First-principles data

formula; space group; theory; result
MgV4Ir5; P4/mmm; r²SCAN; ⟨ε_2^inter⟩ (800–2500 nm) 37
ordered YPt2In0.5Al0.5; P-3m1; r²SCAN; "mean net atomic charge of Y from Bader analysis 1.82 e; mean net atomic charge of Pt from Bader analysis -1.52 e; mean net atomic charge of In from Bader analysis 0.66 e; mean net atomic charge of Al from Bader analysis 1.78 e"
C13H16ClCuN3O3; P-1; r2SCAN+rVV10; "distance to the convex hull 172 meV per atom; cohesive energy E_c 4.77 eV/atom; density 1.76 g/cc"
Ra2BiTaO6; R-3; r²SCAN; "distance to the convex hull 0.0 meV per atom; cohesive energy E_c 5.73 eV/atom; density 9.54 g/cc; formation enthalpy with spin-orbit coupling -2.657 eV/atom"
Y2MgRu2; C2/c; r²SCAN; net magnetization 0.17 μB per atom
BiRuO4; P21/c; r²SCAN; "mean net atomic charge of Bi from Bader analysis 2.08 e; mean net atomic charge of Ru from Bader analysis 2.12 e; mean net atomic charge of O from Bader analysis -1.05 e"
GdCu2Si2; I4/mmm; r²SCAN; net magnetization 0.00 μB per atom
CuSeO4; Pnma; r²SCAN; "average QTAIM atomic volume of Cu 9.3 Å^3; average QTAIM atomic volume of Se 8.2 Å^3; average QTAIM atomic volume of O 14.2 Å^3"